DFT results

Formula; Method; d(C_ads–Hf_surf), shortest [Å]; Longest intra-adsorbate C-C bond length [Å]; Intramolecular C–H bond length of the adsorbed species [Å]
CHCC on the Hf/N-terminated (100) surface of HfN; rev-vdW-DF2; 2.22; 1.37; 1.10